{"formula": "MgSi4C4", "sg": "P-6m2, hexagonal", "xc": "r2SCAN", "net magnetization [μB/atom]": 0.00}
{"formula": "Cd2SiTe2Se2", "sg": "C2", "xc": "r2SCAN+rVV10", "net magnetization [μB/atom]": 0.00}